DFT results

DFT (PBEsol) predicts that the point defect Sn_P (5-fold site) in monoclinic AgP2 (P2_1/c, No. 14) (1 in 16) has a substitutional energy of 0.74 eV.